Simulation summary

SnC5Si2 (space group I-4) | r²SCAN | atomic volume: 10.3 Å^3/atom
In3Ga2As2Sb3 (space group F222), point defect Zn_{In} (next to 4 As), 1 out of 9 | GGA-PBEsol | substitution energy E_sub: 0.38 eV
Ta4C2Se3S (space group Pm) | rVV10 | heat of formation: -0.80 eV atom⁻¹
Zr2Ag3 (space group I4/mmm) | r²SCAN+SOC | theoretical E_gap: 0.00 eV
Ga5AlAs6 (space group P31m) | r²SCAN+rVV10 | theoretical largest spacing between adjacent energy levels near the Fermi level: 1.073 eV | theoretical energy of the lowest unoccupied state relative to the highest occupied state: 1.073 eV
Al2InAs3 (space group Cmc21) | HSE | theoretical E_gap: 2.00 eV
Hf2Ta5C7 (space group R-3m) | AM05 | density of states N(E) averaged over approximately E_F ± 0.4 eV: 0.287 states/eV per atom
MgCd2Hg2S5 (space group I-4m2), (100) surface, 4.1 Å film | HISS+SOC | EA: 3.60 eV
CdZnS2 (space group Pmm2), point defect P_{S} (next to 4 Cd), 1 out of 12 | PET-OMat-S (machine-learned potential) | substitution energy E_sub: 2.08 eV
Ca2Cu4GeAs3 (space group P-4m2) | HSE | density of states N(E) averaged over approximately E_F ± 0.4 eV: 0.212 states/eV per atom
Sc3N2 (space group P-3m1), point defect V_{Sc}^{0} (3-fold site), periodic cell with 35 atoms | v2-sregTM | density of states N(E) averaged over approximately E_F ± 0.4 eV: 0.392 states/eV per atom
ZrV2 (space group P63/mmc), point defect Ti_{V} (site 2 of 2), 1 out of 24 | r²SCAN+D3(BJ) | density of states N(E) averaged over approximately E_F ± 0.4 eV: 1.566 states/eV per atom
MgLaSn (space group P31m) | r²SCAN | density of states N(E) averaged over approximately E_F ± 0.4 eV: 0.731 states/eV per atom
Fe5Ni6Ge(001) surface (space group Immm), 5.2-Å-thick slab | r²SCAN | work function: 4.57 eV
Sr2ZnSi2O7 (space group P-421m), Bi substituting for Si, 1 in 8 | GGA-PBEsol | net μ_spin per cell: 1 μB | maximum local spin moment: 0.334 μB
Nb3Ru5B2 (space group P4/mbm), point defect P_{B}, 1 out of 8 | r²SCAN+D3(BJ) (remark: doubtful) | substitution energy E_sub: 0.62 eV
Ir3Zn (space group I4/mmm), point defect Cd_{Zn}, 1 out of 8 | r²SCAN+SOC | substitution energy E_sub: 1.28 eV
Rh4PdGa5 (space group P4/mmm) | PET-OMat-S (machine-learned potential) | atomic volume: 14.3 Å^3/atom
Cs4RuO4 (space group I4/m), (100) surface, 12.8 Å film | HSE (remark: not the ground state) | ionization energy: 2.40 eV
Mo2Al(10-11) surface (space group P-3m1), 11.0-Å-thick slab | LDA | density of states N(E) averaged over approximately E_F ± 0.2 eV: 0.618 states/eV per atom
LaRuGe (space group P4/nmm), point defect H_{i}^{0}, periodic cell with 24 atoms | r²SCAN | density of states N(E) averaged over approximately E_F ± 0.4 eV: 0.622 states/eV per atom
Sr3Co2RhIr3Ge6 (space group F222) | r²SCAN | theoretical E_gap: 0.00 eV
Au3Cu3Ga(0001) surface (space group P63/m), 11.2-Å-thick slab | SevenNet-0 (machine-learned potential) | surface energy σ: 0.74 J/m2
Fe3Sn, slab cut parallel to the (10-10) plane, thickness: approx. 9 Å | HSE | net spin moment: 2.08 μB/atom
RuRh2(001) surface (space group I4/mmm), 5.7-Å-thick slab | LDA | work function: 5.13 eV
Sc2MnFeCGe2 (space group Cm) | GGA-PBEsol (remark: without LO-TO splitting) | highest-frequency Γ mode without LO–TO splitting: 887 cm^-1
Ti5CuSb3 (space group P63/mcm), point defect As_{Sb}, 1 out of 12 | PBEsol+DMFT | largest persistent d-electron local moment in the paramagnet: 0.198 μB | largest equal-time local magnetic moment of any d shell: 1.695 μB
Ca3Ag2F8(100) surface (space group P2/m), 20.0-Å-thick slab | GGA-PBEsol | EA: 3.66 eV
stannite Cu2HgGeTe4 (space group I-42m), (100) surface, 12.3 Å film | HSE | theoretical lowest direct band-gap energy E_dir: 0.758 eV
Y7Pd2Se2 (space group Imm2), point defect V_{Pd}^{0}, 33-atom supercell, elemental reference states | r²SCAN+D3(BJ) | formation enthalpy: 2.75 eV
PdSe2 (space group Pbca), point defect In_{Pd}, 1 out of 8 | vdW-DF2 | theoretical energy of the lowest unoccupied state relative to the highest occupied state: 0.000 eV
Ba2Se3 (space group I41md), As substituting for Se (5-fold site), 1 in 18 | HSE | substitution energy E_sub: 1.60 eV